First-principles data

With r²SCAN on HSE06 geometries, we obtain for Cu_Al in corundum (alumina) (charge 0, spin 1, about C3 symmetry, nucleus: Al with 6 O at 1.86 to 1.97 Å, 2.64 Å from the atom with the most spin) (remark: the isotropic part lacks core polarization) a ²⁷Al isotropic hyperfine coupling constant of -4.08 MHz and a ²⁷Al anisotropic hyperfine constant b (A∥ = a + 2b) of 0.67 MHz.
Calculations on Ge_N in 2H-aluminum nitride (charge 0, spin 1/2, about C1 symmetry, nucleus: Al with 4 N at 1.87 to 1.90 Å, 4.83 Å from the atom with the most spin) with DD-PBE0 on HSE06 geometries (remark: rough, as it's sensitive to the k-mesh; the isotropic part lacks core polarization) yield a ²⁷Al isotropic hyperfine coupling constant of 5.62 MHz and a ²⁷Al anisotropic hyperfine constant b (A∥ = a + 2b) of 1.73 MHz.